{"compound": "Sc6BSe5", "space_group": "C2/m", "system": "substitutional S impurity at the Se site (site 3 of 3), 1 in 15", "method": "PET-OMat-S (machine-learned potential)", "substitutional energy [eV]": -0.38}
{"compound": "TaSe2", "space_group": "Cm", "system": "substitutional Si impurity at the Se site (site 1 of 2), 1 in 24", "method": "HSE06+D3(BJ)", "substitutional energy [eV]": 2.34}
{"compound": "HfCo5", "space_group": "F-43m", "system": "substitutional Rh impurity at the Co site (16-fold site), 1 in 20", "method": "SevenNet-l3i5 (machine-learned potential)", "substitutional energy [eV]": -0.70}
{"compound": "Y6PtIn2", "space_group": "P-62m", "system": "substitutional Al impurity at the In site, 1 in 6", "method": "r2SCAN meta-GGA", "substitutional energy [eV]": 0.55}
{"compound": "Ba2Ta2O7", "space_group": "Cmcm", "system": "Cs substituting for Ba (12-fold site), 1 in 8", "method": "MACE-MPA-0 (machine-learned potential)", "substitutional energy [eV]": 3.94}
{"compound": "CaMo6S8", "space_group": "R-3", "system": "substitutional B impurity at the S site (next to 1 Ca and 3 Mo), 1 in 16", "method": "r2SCAN+SOC", "remark": "doubtful: it includes the strain energy of another functional's geometry", "substitutional energy [eV]": 4.00}
{"compound": "HfZrTi2Se8", "system": "substitutional Br impurity at the Se site (next to 2 Ti and 1 Zr) in a sheet, 1 in 32", "method": "MACE-MPA-0 (machine-learned potential)", "substitutional energy [eV]": -0.72}
{"compound": "Pb8Se3Te5", "space_group": "P2/m", "system": "substitutional Bi impurity at the Te site (site 1 of 3), 1 in 10", "method": "r2SCAN+rVV10", "remark": "doubtful: it includes the strain energy of another functional's geometry", "substitutional energy [eV]": 1.71}
{"compound": "MgHgZnSe3", "space_group": "P3m1", "system": "substitutional Tl impurity at the Hg site, 1 in 4", "method": "vdW-DF2", "remark": "doubtful: it includes the strain energy of another functional's geometry", "substitutional energy [eV]": 0.17}
{"compound": "Sr2In", "space_group": "P31m", "system": "substitutional Hg impurity at the In site (6-fold site), 1 in 9", "method": "vdW-DF2", "remark": "doubtful: it includes the strain energy of another functional's geometry", "substitutional energy [eV]": -0.30}
{"compound": "kotulskite (PdTe)", "space_group": "P63/mmc", "system": "substitutional Ir impurity at the Pd site, 1 in 16", "method": "r2SCAN meta-GGA", "substitutional energy [eV]": 0.70}
{"compound": "andalusite (Al2SiO5)", "system": "substitutional Ga impurity at the Si site, 1 in 4", "method": "HSE06 hybrid DFT", "substitutional energy [eV]": 5.84}
{"compound": "MgSc2Zr", "space_group": "P4/mmm", "system": "substitutional Hf impurity at the Zr site, 1 in 8", "method": "DFT (PBEsol)", "substitutional energy [eV]": 0.06}
{"compound": "Sn5BiSe6", "space_group": "C2/m", "system": "In substituting for Sn (site 3 of 3), 1 in 20", "method": "r2SCAN meta-GGA", "remark": "doubtful: the cells may differ in a second way, such as a distortion that only some of them made, so their differences needn't come from the stated change", "substitutional energy [eV]": -0.80}
{"compound": "BaAgAuS2", "space_group": "C2/m", "system": "substitutional Cd impurity at the Au site, 1 in 6", "method": "PET-OMat-S (machine-learned potential)", "substitutional energy [eV]": 0.12}
{"compound": "Li4Ba3Bi4", "space_group": "C2/m", "system": "substitutional Ge impurity at the Bi site (6-fold site), 1 in 12", "method": "r2SCAN meta-GGA", "substitutional energy [eV]": 1.92}